HSE06 gives Lu$_{3}$Ru$_{2}$Ge$_{3}$ (Cmcm) (r2SCAN-optimized geometry with lattice parameters a < b < c) a Sharvin conductance per unit area through the (111) plane of 0.285 ×10¹⁵ S/m².
r²SCAN on r²SCAN+rVV10 geometries predicts that intact adsorbed EtOH on bare amorphous InGaZnO4 (coverage 0.86 per nm²) (remark: one small patch, and a learned potential made the glass) has an adsorption-induced vacuum level shift ΔE$_{vac}$ (relative to the surface without adsorbate) of -0.81 eV.
PBEsol predicts that the (20$\bar{2}$5) TB in WC-type MoP (remark: not checked against measurements; a lower structure may exist; may depend on the cell's size) has a work of separation of 3.82 J m⁻².
r²SCAN+rVV10 gives the band of the bend of SiH bonded to three Si (4 modes per cell) at the reacting site after the step Si-H* + RuCp2 → Si-Ru(C5H5)* + CpH on H-terminated Si(100)-(2×1) (one H per dimer atom) (1.2 nm² supercell) (remark: the product may have lower forms) a harmonic frequency ω of the band's lowest-frequency mode of 613 cm⁻¹ and a harmonic frequency ω of the band's highest-frequency mode of 653 cm⁻¹.
B2GP-PLYP-D3(BJ)//ωB97X-D3(BJ) gives the gas-phase dissociative electron attachment e⁻ + SiI(OMe)3 → Si(OMe)3 + I⁻ (remark: not checked against measurements) a thermochemical threshold at 0 K of 0.68 eV.
PBEsol predicts that zinc blende GaN with Mg on 16.7% of the cation sites and Hf on 16.7% of the cation sites (stress-free, one quasi-random Ga32Mg8Hf8N48 cell) (remark: the same calculation in HSE06 missed its lab check) has a calculated band gap (counting any defect levels) of 1.82 eV.
r²SCAN predicts that Ni on Al's site paired with one Al vacancy in NiAl (Pm$\bar{3}$m) (remark: not checked against measurements; its lowest form is Ni vacancy plus 2 × Ni on Al's site) has a migration volume of 6.8 Å3, a Vineyard attempt frequency of 3.9 THz and an imaginary mode frequency at the transition state (absolute value) of 4.8 THz.
LAK on r²SCAN geometries gives a Ga atom (bonded to 4 O; 3.31 Å from the defect) at an O vacancy holding two H (charge +2; as one H on metal and a hydroxyl; the missing O was bonded to 4 Ga; nearest metals Ga at 1.8 Å, Ga at 2.0 Å, Ga at 2.2 Å, Ga at 2.2 Å and Ga at 3.3 Å) in amorphous In-Ga oxide (In:Ga = 1:2) (remark: such values missed their lab check; a learned potential made the glass) a ⁷¹Ga C_Q of -20.8 MHz.
rev-vdW-DF2 gives the band of the rock of NH2 bonded to Si (the higher in wavenumber of 2 such; one mode per cell) at the reacting site after the step N-H* + HfCp(NMe2)3 → N-Hf(C5H5)(NMe2)2* + HNMe2 on β-Si$_{3}$N$_{4}$(0001) with NH$_{2}$ and NH coverages of 6.0 and 6.0 nm⁻² (1.5 nm² supercell) (remark: such values missed their lab check in r2SCAN+rVV10; the product may have lower forms) a harmonic vibrational wavenumber ν̃ of 932 cm⁻¹.
r²SCAN gives a Si₂O≡Si• centre near the interface of SiO$_{2}$ on Si$_{0.75}$Ge$_{0.25}$(001) pseudomorphically strained to Si (0.7 Å into the Si0.75Ge0.25 from interface 2, total charge +1, reaction: among the atoms of Si-H + H on an anion, a step that breaks O-H and forms H-H) (remark: one path at one site in one model; the H2 is bound to the site; the same calculation in HSE06 missed its lab check) a reaction energy ΔE$_{r}$ (E$_{FS}$ − E$_{IS}$) of 0.08 eV.
r²SCAN gives an As dangling bond (backed by three Ga) near the interface of HfO2 on GaAs(110) (1.2 Å into the GaAs from interface 2, the lower (110) face of GaAs against HfO2, total charge +1, reaction: As-H + H in a bond of the channel → bare As + H2) (remark: one path at one site in one model; the bonds that change differ from those named; the H2 is bound to the site; the end is hardly a minimum; the products have a lower arrangement; a lower spin state wasn't relaxed; not checked against measurements) a final-state energy relative to the isolated neutral dangling bond, gas-phase H$_{2}$ and a hole at the GaAs VBM of 0.74 eV.
transition-state theory on optB88-vdW//r²SCAN+rVV10 predicts that the reaction Ru(tmm)(CO)3 → Ru(tmm)(CO)2* + CO* (Ru(tmm)(CO)3 = tricarbonyl(trimethylenemethane)ruthenium) on bare Ir(111) (1.02 nm² cell, gas at 10 Pa) (remark: r2SCAN+rVV10 missed its lab check on sticking probabilities; the adsorbed molecule has a nearly broken bond) has a log10 of the site-normalized net reaction rate in s⁻¹ at 150 °C, with competing channels neglected of 4.2, a log10 of the site-normalized net reaction rate in s⁻¹ at 250 °C, with competing channels neglected of 4.2, a log10 of the site-normalized net reaction rate in s⁻¹ at 350 °C, with competing channels neglected of 4.1 and a log10 of the site-normalized net reaction rate in s⁻¹ at 450 °C, with competing channels neglected of 3.8.